Task: estimate the PBEsol result for the (010) Zn$_{3}$MgO$_{4}$ surface (space group Cm) (6.5 Å film).
Answer: electron affinity 4.1 eV

Task: estimate the PBE result for the (001) rutile HfO$_{2}$ surface (8.0 Å film).
Answer: electron affinity 1.9 eV
Experiment gives HfO2 (phase not stated) an electron affinity of 2.5 eV.

Q: What does LDA give for the (110) surface of CdBiS2Br (space group C2/m) (7.8 Å film)?
A: The electron affinity is 4.5 eV.

Task: estimate the PBE+D3(BJ) result for a 2D form of MoW$_{2}$S$_{4}$Se$_{2}$ (space group Cm) (1 layer).
Answer: electron affinity 3.8 eV